Calculated properties

With DFT-r2SCAN, we obtain for the (010) surface of Cu2GeTe2S in Imm2 a work function of 4.92 eV.

Calculations on the (0001) surface of trigonal FeCo$_3$Al$_2$ in P$\bar{3}$m1 with DFT-r2SCAN yield a work function of 4.23 eV.

Calculations on the (110) surface of MnGa4 in Im-3m with DFT-r2SCAN yield a work function of 3.90 eV.

With r2SCAN+rVV10, we obtain for the (20-25) surface of Ca2Pd3Ge in R-3m a work function of 3.08 eV.

With DFT-r2SCAN, we obtain for the (111) surface of B2 LuZn in Pm-3m a work function of 3.43 eV.

Calculations on the (112) surface of tetragonal ZrTiSb in I4/mmm with DFT-r2SCAN yield a work function of 3.95 eV.

Calculations on the (210) surface of Cr3Ir in Pm-3n with DFT-r2SCAN yield a work function of 4.29 eV.

With DFT-r2SCAN, we obtain for the (031) surface of orthorhombic CaRhAu in Imma a work function of 3.50 eV.